Computed values

r2SCAN meta-GGA gives CsTl$_{2}$F$_{7}$ (I4/mmm) a ρ$_{calc}$ of 7.10 g/cm3, an energy relative to the most stable decomposition products of 106 meV atom⁻¹ and an atomisation energy per atom of 3.23 eV per atom. LAK gives RbBeP (P6$_{3}$/mmc) a ρ$_{calc}$ of 3.08 g/cm3 and an energy relative to the most stable decomposition products of 93 meV atom⁻¹. r²SCAN+rVV10 gives CuNbS$_{3}$ (P2$_{1}$/m) an E$_{form}$ of -0.84 eV per atom. G0W0 from r²SCAN predicts that OsInGa$_{2}$ (Pmn2$_{1}$) (start: r²SCAN) has a G0W0-corrected r2SCAN minimum direct band gap of 1.27 eV and a smallest vertical gap minus band gap by single-shot GW on r2SCAN orbitals of 0.40 eV.